According to hybrid DFT (HSE06), a Cu-on-Ti substitution (CuTi) in anatase TiO2 [I4_1/amd] (charge -2, spin 1/2, about C2v symmetry, nucleus: O with 2 Ti at 1.85 to 1.92 Å and 1 Cu at 1.98 Å, 1.98 Å from the atom with the most spin, mean of 2 alike) has an isotropic ¹⁷O hyperfine coupling a of -38.1 MHz, an axial ¹⁷O hyperfine coupling b (A∥ = a + 2b) of -6.54 MHz, a quadrupole coupling eQVzz/h of ¹⁷O of -1.73 MHz, a field-gradient asymmetry η of 0.32, a net spin on the atom (in its Voronoi cell) of 0.036 electrons and a net s spin on the atom (in its PAW sphere) of 0.004 electrons.

At the hybrid DFT (HSE06) level, B on Si's site next to O on N's site in beta-Si3N4 [P63/m] (charge -1, spin 1/2, on the N site with 3 Si at a mean 1.74 Å, about C1 symmetry, nucleus: O with 2 Si at 1.63 to 1.64 Å, part of the defect, 2.71 Å from the atom with the most spin) (remark: this charge is never the stable one) shows an isotropic ¹⁷O hyperfine coupling a of -7.46 MHz, an axial ¹⁷O hyperfine coupling b (A∥ = a + 2b) of -0.52 MHz, a quadrupole coupling eQVzz/h of ¹⁷O of -5.33 MHz, a field-gradient asymmetry η of 0.17, a net spin on the atom (in its Voronoi cell) of 0.007 electrons and a net s spin on the atom (in its PAW sphere) of 0.001 electrons.